Calculated properties

Q: What does HISS give for Cr on La's site in hexagonal La2O3 (P-3m1) (net spin 0 μB at charge +3 and 1 μB at charge +2) (remark: a lower electronic state was found; the host also self-traps holes; such barriers missed their lab check, and real ones can be far lower)?
A: The hole capture barrier E_b (classical, CCD, initial charge state q = +2) is 0.03 eV and the hole capture barrier from Marcus theory (initial charge state +2) is 0.02 eV.

Task: estimate the ωB97M-V//r2SCAN+rVV10 with a CCSD(T) cluster correction result for the reaction SiH4(g) + H* → SiH3* + H2(g) (exchange with a surface group; the molecule's Si atom gives one of its own H atoms to the leaving group, and takes the surface's) at a surface C atom at a step's edge on H-covered 4H-SiC(0001) with bilayer steps (2.62 nm² cell) (remark: not checked against measurements; a higher saddle may lie on the way; the saddle covers only a later part of the step; the saddle covers only part of the step).
Answer: reverse activation barrier measured from the adsorbed final state 2.87 eV

Task: estimate the r2SCAN+rVV10 result for a C atom (in C2H4Al; bonded to 2 H, C and Al; one of 2 alike) of the adsorbed product of the step O-AlEt2* → O-Al(CH2CH2)* + C2H6 (earlier: AlEt3 monomer binds at O-H and loses Et as C2H6) on α-cristobalite SiO2(101) with 4.9 Q³ silanols/nm² (coverage = 0.61/nm2) (remark: the product may have lower forms).
Answer: internuclear distance of the carbon-hydrogen bond 1.09 Å, bonded C–C distance 1.62 Å, internuclear distance of the carbon-aluminum bond 1.89 Å and vertical offset Δz from the highest non-H atom of the pre-adsorption surface 2.6 Å

Task: estimate the HSE06 on r2SCAN geometries result for an O atom (bonded to 1 In and 2 Zn; 3.17 Å from the defect) at an O vacancy (charge 0; the missing O was bonded to 2 In and 2 Ga; nearest metals Ga at 1.7 Å, In at 1.9 Å, Ga at 2.6 Å, In at 2.7 Å and Ga at 3.6 Å) in amorphous mixed oxide of indium, gallium and zinc in the atomic proportions 2:3:1 (remark: such values missed their lab check; a learned potential made the glass).
Answer: ¹⁷O NMR quadrupolar coupling parameter C_Q -5.48 MHz

Task: estimate the DFT-r2SCAN result for AlN (wurtzite), Zn content 8.33% and Zr content 8.33% of cation sites ((0001) film, -1% biaxial strain, Al40Zn4Zr4N48 SQS cell, homogeneous polarization switching via the h-BN-like structure) (remark: the same calculation in r2SCAN+rVV10 missed its lab check; real films switch at far lower fields).
Answer: intrinsic switching field from the maximum slope of the energy path, forward 35.4 MV/cm and intrinsic coercive field from the maximum slope of the switching path, backward 35.6 MV/cm

Q: What does binary-encounter-Bethe (BEB) theory on G0W0 levels//ωB97X-D3(BJ) give for gaseous InF2I (name: difluoroiodoindium) (remark: not checked against measurements)?
A: The electron-impact ionisation rate coefficient for Maxwellian electrons at kT = 2 eV is 2.2e-16 m³/s, the electron-impact ionisation rate coefficient for Maxwellian electrons at kT = 3 eV is 2e-15 m³/s, the electron-impact ionisation rate coefficient for Maxwellian electrons at kT = 5 eV is 1.3e-14 m³/s and the electron-impact ionisation rate coefficient for Maxwellian electrons at kT = 10 eV is 7.1e-14 m³/s.

Task: estimate the r2SCAN+rVV10 result for the band of the bend of NH bonded to Hf and Si (one mode per cell) at the reacting site before the step N-Hf(NH2)(NEtMe)2* + NH3 → N-Hf(NH2)2(NEtMe)* + HNEtMe (earlier: Hf(NEtMe)4 binds at N-H and loses NEtMe as HNEtMe, then NH3 replaces the grafted group's NEtMe with NH2, releasing HNEtMe) on β-Si3N4(0001) with NH2 and NH coverages of 6.0 and 6.0 nm⁻² (cell area 1.5 nm²) (remark: such values missed their lab check in r2SCAN+rVV10).
Answer: harmonic frequency ω 973 cm^-1

Q: What does PBE0-D3(BJ) on r2SCAN+rVV10 geometries give for the reaction Ti-O + NH3 → Ti-NH2 + H-O of one molecule with one Ti-O bond in amorphous SrTiO3 (at one 1.77 Å bond picked for a low transition state, with the attacked Ti bonded to 5 O, and the leaving O to 1 Ti and 3 Sr at angles of 91°, 100° and 147° to the bond) (remark: a learned potential made the glass)?
A: The calculated E_g (Γ point, unreacted cell without the molecule) is 5.65 eV and the calculated E_g (supercell, Γ, pre-reaction complex) is 5.49 eV.